Computed values

According to PBE, Li2GaAlO4 (space group C222_1, orthorhombic) ((001) in-plane biaxial strain of +2%) has a maximum distance from Li to its first-shell neighbors of 2.094 Å and an out-of-plane strain normal to (001) of -1.490 %.

At the r2SCAN level, Li7Pb2 (space group Cmmm, orthorhombic) shows a maximum distance from Li to its first-shell neighbors of 3.481 Å.

At the PBE level, LiBiTi2O6 (space group Pmm2) (-1.2% uniaxial strain along [100]) shows a maximum distance from Li to its first-shell neighbors of 2.015 Å and a mean lateral strain ε_lat of 0.613 %.

At the PBE level, LiAgClBr (space group P4/mmm, tetragonal) ((100) in-plane biaxial strain of -1.2%) (remark: doubtful) shows a maximum distance from Li to its first-shell neighbors of 2.800 Å.

At the PBEsol level, LiSb2 (space group Cmcm) shows a maximum distance from Li to its first-shell neighbors of 3.203 Å.

At the PBE level, NaLiC2 (space group C2/c, monoclinic) ((001) in-plane biaxial strain of +0.75%) shows a maximum distance from Li to its first-shell neighbors of 2.399 Å and an out-of-plane strain normal to (001) of -0.674 %.

According to PBEsol, LiNbO3 (space group C2/m) (+1.6% uniaxial strain along [100]) has a maximum distance from Li to its first-shell neighbors of 2.103 Å and a mean lateral strain ε_lat of -0.269 %.

At the PBEsol level, Li2FeO3 (space group C2/m) (+1% biaxial strain in the (001) plane) shows a maximum distance from Li to its first-shell neighbors of 2.159 Å and an out-of-plane strain normal to (001) of -0.486 %.

According to PBEsol, LiCo3O6 (space group C2/m, monoclinic) ((001) in-plane biaxial strain of -2%) has a maximum distance from Li to its first-shell neighbors of 2.158 Å and an out-of-plane strain normal to (001) of 1.483 %.

At the PBE level, Li2TaNbO6 (space group Amm2, orthorhombic) ((100) in-plane biaxial strain of +1.5%) shows a maximum distance from Li to its first-shell neighbors of 2.104 Å and an out-of-plane strain normal to (100) of -0.716 %.

At the PBEsol level, LiCrS2 (space group C2/m) (+1% uniaxial strain along [001]) shows a maximum distance from Li to its first-shell neighbors of 2.579 Å and a mean lateral strain ε_lat of -0.167 %.

At the PBEsol level, Li4H4SeSO10 (space group P1, triclinic) (-0.5% [100] uniaxial strain) shows a maximum distance from Li to its first-shell neighbors of 1.990 Å and a mean lateral strain ε_lat of 0.086 %.

According to PBE, Li3Ag3Sn2 (space group Pmm2, orthorhombic) ((001) in-plane biaxial strain of -4.5%) has a maximum distance from Li to its first-shell neighbors of 3.106 Å and an out-of-plane strain normal to (001) of 4.771 %.

According to PBEsol, Li3Co2NiO6 (space group C2/m, monoclinic) ((001) in-plane biaxial strain of -1.6%) has a maximum distance from Li to its first-shell neighbors of 2.136 Å and an out-of-plane strain normal to (001) of 1.361 %.

At the PBEsol level, Li4AlTaO6 (space group Amm2, orthorhombic) ((100) in-plane biaxial strain of -1.5%) shows a maximum distance from Li to its first-shell neighbors of 2.081 Å and an out-of-plane strain normal to (100) of 0.852 %.

According to PBE, Na2LiSc3S6 (space group P2/m, monoclinic) (under 20 GPa) has a maximum distance from Li to its first-shell neighbors of 2.408 Å and a (V − V0)/V0 of -17.44 %.